amorphous HfO₂ with 6.7 F atoms/nm², C atom (bonded to H, 2 C and Ru; one of 7 alike) of intact adsorbed Ru(EtCp)2, coverage 0.84 × 10¹⁴ cm⁻²
functional: r²SCAN on r²SCAN+rVV10 geometries
remark: one small patch, and a learned potential made the glass; the surface is metastable, as it has a lower form
Bader atomic charge q(C) in the electronic ground state: -0.16 e
final-state Bader charge of C, including the core-hole charge: -1.23 e
extra electrons in the adsorbate's Bader volumes with the core hole relative to the ground state (overestimate of charge transfer): 0.09
range of initial-state C 1s core-level shifts among like atoms (max − min): 0.30 eV

clean 4H-SiC(11-20) surface, C atom (bonded to H and 2 C; one of 2 alike) of intact adsorbed aniline, coverage 0.93 × 10¹⁴ cm⁻²
functional: r²SCAN on r²SCAN+rVV10 geometries
Bader atomic charge q(C) in the electronic ground state: -0.10 e
final-state Bader charge of C, including the core-hole charge: -1.23 e
extra electrons in the adsorbate's Bader volumes with the core hole relative to the ground state (overestimate of charge transfer): 0.38
range of initial-state C 1s core-level shifts among like atoms (max − min): 0.12 eV